DFT results

At the GGA-PBEsol level, rhombohedral MgY₂CoO₆ (R3̄) shows an elastic constant C13 of 81.72 GPa, an elastic constant C33 of 262.0 GPa, an elastic constant C44 of 45.92 GPa, a maximum site-projected spin moment of 0.742 μB, a Poisson's ratio from the Hill-averaged bulk and shear moduli of 0.327 and a longitudinal wave speed cL in a polycrystal of 6.475 km/s.
According to r2SCAN meta-GGA, monoclinic Li₂AlPt₃Pd₆ (C2/m) has a B0 of 168 GPa.
At the DFT-LDA level, Te_Sb in trigonal GaAl₅As₅Sb (P3m1) (site fraction 1/4) (remark: doubtful: it includes the strain energy of another functional's geometry) shows a ΔE_sub of -0.1 eV.
According to r2SCAN meta-GGA, B_C (site 2 of 8) in trigonal MoSi₇C₈ (P3m1) (x_B = 12.5%) has a near-Fermi-level density of states (DOS, window half-width ≈ 0.4 eV) of 0.153 states/eV per atom.
According to r2SCAN meta-GGA, tetragonal LaYInGa (P4mm) has a near-Fermi-level density of states (DOS, window half-width ≈ 0.4 eV) of 0.555 states/eV per atom.
At the HSE06 hybrid DFT level, orthorhombic BaGa₂Si₂ (Cmcm) shows a near-Fermi-level density of states (DOS, window half-width ≈ 0.4 eV) of 0.125 states/eV per atom.
At the HSE06 hybrid DFT level, Cl substituting for Se (3-fold site) in LaCuSe2 (P21/c) (1 in 16) shows a calculated widest gap in the density of states around EF of 1.554 eV and a calculated ε(lowest unoccupied) − ε(highest occupied) of 0.000 eV.
At the HSE12 level, orthorhombic B₂NP (Pmc2₁) shows a me* of 0.35 m_e.
According to HSE06 hybrid DFT, a trigonal BaV₂CoO₈(112̄0) slab (P3̄) (7.7-Å-thick slab) has a maximum site-projected spin moment of 1.954 μB.
According to r2SCAN meta-GGA, a monoclinic Ag₇Cu₂(100) slab (C2/m) (17.3-Å-thick slab) has an average nearest-neighbor distance of 2.696 Å, a film thickness measured between the outermost atomic centers of 16.08 Å and a minimum distance between any two atoms of 2.471 Å.
According to HSE06 hybrid DFT, Co substituting for Cu (4-fold site) in Ca2MgCu3As4 (C222) (1 in 9) has a near-Fermi-level density of states (DOS, window half-width ≈ 0.4 eV) of 0.090 states/eV per atom, a near-EF spin polarization of -6.55 %, a total spin moment per cell of 1.984 μB and a maximum site-projected spin moment of 1.907 μB.
At the r2SCAN meta-GGA level, a trigonal YCuS₂(112̄0) slab (P3m1) (7.7-Å-thick slab) shows a calculated Eg (direct) of 2.022 eV.